LDA gives HfPtS4 (space group P2/m) (uniaxially strained by -4.5% along [001]) a hole eff. mass (directional harmonic avg.) of 0.489 m0, a strain energy E_s of 12.60 meV/atom and an applied uniaxial stress (σ > 0 for tension) of -4.620 GPa.